Calculated properties

We ran r²SCAN+U on orthorhombic FeCoLi₂O₄ in Imma and found that its NN Co–O separation is 1.95 Å, its NN Fe–O separation is 2.02 Å and its NN Li–O separation is 2.07 Å.

We ran r²SCAN+rVV10 on monoclinic CrAsF in C2/m and found that its NN Cr–F separation is 1.98 Å and its NN Cr–As separation is 2.62 Å.